At the r2SCAN+rVV10 level, the (2 1 0) surface of KAuSe₂ [No. 127] (remark: may be polar) shows a surface energy of 0.45 J/m2. At the r2SCAN+rVV10 level, the (0 1 0) surface of ordered Sn₀.₅Ge₀.₅Te [No. 6] shows a surface energy of 0.39 J/m2. At the r²SCAN level, the (1 0 0) surface of Ba₂TbWO₆ [No. 225] shows a surface energy of 1.11 J/m2. At the r²SCAN level, the (0 0 1) surface of Cu₂MgSiS₄ [No. 121] (remark: may be polar) shows a surface energy of 1.41 J/m2. According to r²SCAN, the (0 1 0) surface of Sr₂Cu₅Al₅ [No. 65] has a surface energy of 1.05 J/m2. At the r²SCAN level, the (100) surface of Cd3Ga2Ge3O12 [Ia-3d] (remark: may be polar) shows a surface energy of 1.43 J/m2. At the r²SCAN level, the (0 0 1) surface of Fe₅Ga₂Si [No. 12] shows a surface energy of 1.55 J/m2. At the r2SCAN+rVV10 level, the (1 1 1) surface of SbB₃O₆ [No. 5] shows a surface energy of 0.79 J/m2. According to r²SCAN, the (111) surface of Ru3Ge7 [Im-3m] has a surface energy of 1.14 J/m2. According to r²SCAN, the (1 1 1) surface of CaPb₂UO₆ [No. 14] (remark: perhaps lowered by a distortion) has a surface energy of 0.58 J/m2. According to r2SCAN+rVV10, the (3 1 2) surface of α-ZnCl₂ has a surface energy of 0.45 J/m2. At the r2SCAN+rVV10 level, the (1 1 0) surface of NbMo₅ [No. 65] shows a surface energy of 3.52 J/m2. According to r²SCAN, the (100) surface of aragonite CaCO3 [Pnma] has a surface energy of 0.65 J/m2. When CaCO3 (R-3c) is measured, the surface energy is 0.23 J/m² (single crystal, solid-vapour). According to r²SCAN, the (0 1 3) surface of TiRhSi [No. 62] has a surface energy of 2.30 J/m2. According to r²SCAN, the (202̄5) surface of Ta₂Nb₃Mo₂ [No. 166] has a surface energy of 2.85 J/m2. According to r2SCAN+rVV10, the (1 0 0) surface of Ba₈AuBi₅ [No. 82] has a surface energy of 0.62 J/m2.